First-principles data

r2SCAN+rVV10 run on bare InAs(111)B-(2×2), reaction GaCl3(g) → GaCl2* + Cl* (dissociative adsorption) at two atoms of one trimer (bare As and bare As), 1.92 nm² surface cell finished: length of the newly formed Ga-As bond in the product = 2.43 Å, length of the newly formed Cl-As bond in the product = 2.21 Å